Simulation summary

Formula, System, Theory, a_iso(¹¹B) [MHz], A_dip(¹¹B) (A∥ = A_iso + 2A_dip) [MHz], Boron-11 quadrupole coupling constant (QCC) [MHz], net spin within the atom's Voronoi cell [electrons]
h-BN, "boron–nitrogen divacancy, at the measured lattice, charge -1, spin 1/2, about C2v symmetry, nucleus: B with 3 N at 1.44 to 1.47 Å, 3.81 Å from the atom with the most spin, mean of 2 alike", PBEsol on HSE06 geometries, 6.60, 0.77, 3.39, 0.004